Simulation summary

1. an As vacancy with added H near the interface of Al2O3 on cation-terminated In0.5Ga0.5As(001), 4.9 Å into the In0.5Ga0.5As from interface 1, the upper cation-terminated (001) face of In0.5Ga0.5As against Al2O3: HISS (remark: one site in one model; a metastable level in HSE06; the same calculation in HSE06 missed its lab check) defect transition level (+2/+1) above E_V of In0.5Ga0.5As 0.74 eV, defect transition level (+1/0) above E_V of In0.5Ga0.5As 0.30 eV